Calculated properties

* HfI4 adsorbed on α-cristobalite SiO2(101) with 2.4 OSiMe3 and 2.4 OH per nm², coverage 0.61 per nm², intact: ωB97M-V//r2SCAN+rVV10 (remark: not checked against measurements; distant slab atoms move, so it may depend on the cell's size; one of several forms of this termination) adsorption energy (negative if bound) -0.69 eV